compound & space group & system & functional & remark & result \\
\hline
interstitial H in amorphous In-Ti oxide (In:Ti = 5:1) & - & Fermi level at the conduction band minimum, against ½H2 & HSE06 (relaxed in HSE06) & a learned potential made the glass; not checked against measurements; single trapped electrons weren't searched, and may be lower in hybrids; some of its traps are shallow in r2SCAN, and may ionise in a larger cell & standard deviation of the formation energy over sites, charge state -1 0.39 eV \\
O vacancy with added H near the interface of SiO$_2$ on Si$_{0.75}$Ge$_{0.25}$(001) strained to Si & - & 0.3 Å into the Si0.75Ge0.25 from interface 1 & TASK & one site in one model; the same calculation in HSE06 missed its lab check & E(+1/0) − E$_V$, with E$_V$ of Si$_{0.75}$Ge$_{0.25}$ 0.38 eV; E(0/-1) − E$_V$, with E$_V$ of Si$_{0.75}$Ge$_{0.25}$ 0.41 eV \\
C & Fd-3m & Al on C's site next to B on C's site, charge -1, spin 1/2, about C3v symmetry & r2SCAN on HSE06 geometries & - & total spin-up minus spin-down population of the Al atoms 0.17 electrons; total spin-up minus spin-down population of the B atoms 0.47 electrons; total spin-up minus spin-down population of the C atoms 0.36 electrons \\
amorphous In-Ga-Zn-O (In:Ga:Zn = 1:1:2) & - & O atom (bonded to 1 Ga and 2 Zn; 3.20 Å from the defect) at interstitial H (charge -1; as H on metal; nearest metals Zn at 1.6 Å, Zn at 1.9 Å, Ga at 2.5 Å, Zn at 2.6 Å and Ga at 3.0 Å) & LAK on r2SCAN geometries & such values missed their lab check; a learned potential made the glass; usually not the lowest form at this charge & ¹⁷O C_Q 3.69 MHz \\